Computed values

Cu_In near the a-HfO$_{2}$/a-In$_{3}$GaZn$_{2}$O$_{8}$ interface, 0.6 Å into the amorphous In3GaZn2O8 from interface 2, at a site bonded to 6 O / TASK (remark: one site in one model; the glass itself may hold the carrier; includes a wider rearrangement of the stack; involves a charge at which the stack's own anions bond to each other; a broken-symmetry spin state) / transition level above valence band of amorphous In3GaZn2O8 (+2/+1) 0.13 eV